DFT results

orthorhombic CdZnGeO₄ (Cmcm), Cu substituting for Cd, substituted fraction x = 1/4 / TASK / net magnetic moment of the simulation cell (spin only): 0.995 μ_B / maximum local spin moment: 0.698 μ_B